DFT results

compound	symmetry	case	functional	remark	result	lab value
Hf2ZrW3N6	P3	-	r²SCAN	-	calculated E$_{gap}$ 0.00 eV	-
Mg$_{2}$Cd$_{3}$ZnTe$_{6}$	C222	antimony-for-tellurium substitution (next to 2 Cd, 1 Mg and 1 Zn), 8.33% Sb	HSE06	-	calculated max. energy gap near E$_{F}$ 1.185 eV; calculated electronic gap between occupied and empty levels 0.144 eV; highest spin magnetic moment among all atomic sites 0.258 μB	-
Mg$_{3}$H$_{2}$Cl$_{4}$	-	(100) thin film, about 7 Å thick (on the ordered crystal's own axes), with Br for the outermost Cl	HSE06@PBE	-	calculated E$_{gap}$ 5.36 eV	-
MgZnTe$_{2}$	R3m	(11$\bar{2}$0) facet, 8.8 Å film	GGA-PBEsol	-	specific surface energy 0.32 J/m2	-
W3Ge2Si4	C2/m	(100) surface, 17.8 Å film	MACE-MPA-0 (machine-learned potential)	-	specific surface energy 1.89 J/m2	-
Na3AgIn2	Fd-3m	Ge substituting for In, 1 in 8	AM05	-	DOS near E$_{F}$ (about ±0.4 eV) 0.344 states/eV per atom	-
bixbyite In$_{2}$O$_{3}$	-	neutral interstitial oxygen, 40-atom cell	HSE06@PBE	-	calculated max. energy gap near E$_{F}$ 2.120 eV; calculated electronic gap between occupied and empty levels 2.120 eV	undoped In2O3 (cubic, Ia-3): band gap 2.8 eV (direct)
TaNbP2	P-6m2	-	GGA-PBEsol	-	volume per atom 15.5 A^3/atom	-
K2Na3CuSb2	R3m	-	SevenNet-0 (machine-learned potential)	-	bulk modulus B$_{0}$ 16 GPa	-
ZnGa2S4	I-42m	(101) surface, 14.0 Å film	PBE+U	doubtful: it includes the strain energy of another functional's geometry	specific surface energy 0.51 J/m2	-
AgAl6	R-3	(11-20) surface, 3.8 Å film	GGA-PBE	-	vacuum work function 4.50 eV	-
3R-GaSe	-	-	r2SCAN+D3(BJ)	-	directional harmonic mean hole mass ⟨1/m$_{h}$*⟩⁻¹ 0.313 m0	GaSe (phase not stated): hole mass 0.5 m_e (density-of-states, approximate value, p-type, Hall constant)